MgYbSi [No. 62], silver-for-magnesium substitution (Ag_Mg), 1 of 8 replaced
functional: r2SCAN+rVV10
density of states within about 0.4 eV of the Fermi energy: 4.925 states/eV per atom

ZnNiY2 [No. 225]
functional: TPSS
density of states within about 0.4 eV of the Fermi energy: 0.703 states/eV per atom